The (010) face of Ni<sub>2</sub>GeSi (Pmc2<sub>1</sub>) (5.6 Å film) was studied in PBEsol, where its average DOS within approximately ±0.2 eV of the Fermi level equals 0.638 states/eV per atom. The (100) face of Ni<sub>3</sub>Pd<sub>2</sub> (C2/m) (11.2 Å film) was studied in r2SCAN, where its average DOS within approximately ±0.2 eV of the Fermi level equals 0.911 states/eV per atom, its spin polarization near the Fermi level equals -69.60 % and its highest spin moment of any atom equals 1.001 μ_B. The (101) face of Zr<sub>2</sub>Si (I4/mcm) (6.2 Å film) was studied in PBEsol, where its average DOS within approximately ±0.2 eV of the Fermi level equals 1.056 states/eV per atom. Within PBE, the (110) face of Heusler AlRu<sub>2</sub>Ti (12.8 Å film) is found to have an average DOS within approximately ±0.2 eV of the Fermi level of 0.706 states/eV per atom. Within LDA, Pb<sub>2</sub>MoZrHf<sub>2</sub> (Immm) is found to have an average DOS within approximately ±0.2 eV of the Fermi level of 0.519 states/eV per atom. The (100) face of Al<sub>3</sub>Hf<sub>2</sub> (Fdd2) (9.5 Å film) was studied in LDA, where its average DOS within approximately ±0.2 eV of the Fermi level equals 0.733 states/eV per atom. A (0001)-oriented film of Ni<sub>2</sub>Fe<sub>3</sub> (about 8 Å thick ({111} on the underlying cubic axes), with Mo for the outermost Fe) was studied in WC (remark: doubtful), where its average DOS within approximately ±0.2 eV of the Fermi level equals 1.146 states/eV per atom, its spin polarization near the Fermi level equals -16.74 % and its highest spin moment of any atom equals 2.397 μ_B. PtTiSi<sub>2</sub> (Pmn2<sub>1</sub>) was studied in PBEsol, where its average DOS within approximately ±0.2 eV of the Fermi level equals 0.429 states/eV per atom.